Computed values

r²SCAN run on cotunnite-type MgH2 (remark: without LO-TO splitting) finished: highest-frequency Γ mode without LO–TO splitting = 1305 cm-1